Calculated properties

formula	space group	case	method	result
CoVO3	Pnma	-	r2SCAN+rVV10	largest atom-resolved magnetic moment 2.39 μ_B; saturation magnetization 0.00 T; min(E_non-FM) − EFM -43 meV per magnetic atom
lanthanum gadolinium oxide (LaGdO3)	R3c	-	r²SCAN	mean atomic volume 16.3 Å3/atom
SrCa2MoO6	P-1	-	r²SCAN	formation enthalpy -2.90 eV atom⁻¹
CaCuTeF	P4/nmm	-	r²SCAN	formation enthalpy -2.05 eV atom⁻¹
K4CuSe3	I4/m	no spin	r²SCAN	mean atomic volume 27.6 Å3/atom
VCoNi2	Cmcm	-	r²SCAN	magnetic moment per atom 0.00 Bohr magnetons per atom
ScNi4Zn3	P4/mmm	-	PBE	volumetric mass density 7.63 g/cm^3; E_hull (compound itself excluded from the hull) 29 meV atom⁻¹; cohesive energy per atom 3.63 eV atom⁻¹; DOS at the Fermi level 0.57 per eV per atom
Rb2AgAuBr6	C2/m	-	HSEsol	calculated smallest direct gap 1.59 eV; calculated fundamental gap including spin–orbit effects 1.54 eV; volumetric mass density 4.80 g/cm^3; E_hull (compound itself excluded from the hull) 1 meV atom⁻¹